Q: What does GGA-PBEsol give for DyNiSb in F-43m?
A: The electronic DOS in a window of about ±0.4 eV centered on the Fermi energy is 2.021 states/eV per atom, the spin polarization near the Fermi level is -90.87 % and the max. atomic spin moment m$_{s}$ is 4.741 μ_B.